Calculated properties

We ran r2SCAN on the Pt_{Te} defect in β-TeO3 (1 in 8) and found that its total spin magnetic moment of the cell is 2 μ_B and its maximum local spin moment is 0.517 μ_B. We ran r2SCAN+D3(BJ) on the neutral V_{Cu} defect (site 1 of 2) in monoclinic RbCuCl3 (space group C2/c) (40-atom cell) and found that its total spin magnetic moment of the cell is 5 μ_B and its maximum local spin moment is 0.577 μ_B. We ran r2SCAN on the Ir_{Sn} defect in kesterite Cu2ZnSnSe4 (12.5% Ir) (remark: doubtful: the moment doesn't fit the electron count, so bands are partly filled on this k-mesh) and found that its total spin magnetic moment of the cell is 0.500 μ_B and its maximum local spin moment is 0.226 μ_B. When Cl substituting for S (4-fold site) in Ba2Cu3VS6 (space group C2/c) (1 in 12) is calculated with PBEsol+SOC, the total spin magnetic moment of the cell is 0.999 μ_B, the maximum local spin moment is 0.950 μ_B and the maximum absolute site-resolved orbital moment m_orb is 0.032 μ_B. We ran r2SCAN+rVV10 on the Te_{I} defect (site 2 of 5) in trigonal CdI2 (space group P-3m1) (1 in 30) and found that its total spin magnetic moment of the cell is 1 μ_B and its maximum local spin moment is 0.486 μ_B. When the Sn_{Sb} defect in monoclinic Cs2PbSbH (space group P21/m) (1 in 8) is calculated with LDA (remark: doubtful: the moment doesn't fit the electron count, so bands are partly filled on this k-mesh), the total spin magnetic moment of the cell is 0.839 μ_B and the maximum local spin moment is 0.215 μ_B. We ran rVV10 on the neutral V_{Cl} defect (site 2 of 2) in rhombohedral LaHCl2 (space group R3m) (28-atom cell) and found that its total spin magnetic moment of the cell is 1 μ_B and its maximum local spin moment is 0.067 μ_B. When the Zn_{Mn} defect (5-fold site) in tetragonal Mn3N2 (space group P4/mmm) (1 in 24) is calculated with HSEsol, the total spin magnetic moment of the cell is 4.85 μ_B and the maximum local spin moment is 3.882 μ_B. When Ti substituting for In (site 3 of 7) in In7AlP2Sb6 (space group Pm) (1 in 14) is calculated with r2SCAN+D3(BJ), the total spin magnetic moment of the cell is 0.992 μ_B and the maximum local spin moment is 0.861 μ_B. We ran r2SCAN+rVV10 on the Nb_{Se} defect (site 1 of 2) in 3R-InSe (1 in 14) and found that its total spin magnetic moment of the cell is 1 μ_B and its maximum local spin moment is 1.046 μ_B. We ran r2SCAN+rVV10 on the Zn_{In} defect in wolframite InTaO4 (1 in 4) and found that its total spin magnetic moment of the cell is 1 μ_B and its maximum local spin moment is 0.133 μ_B. We ran r2SCAN+rVV10 on the neutral V_{Ga} defect (site 4 of 4) in monoclinic In3Ga4AlSb8 (space group Cm) (48-atom cell) and found that its total spin magnetic moment of the cell is 0.936 μ_B and its maximum local spin moment is 0.191 μ_B.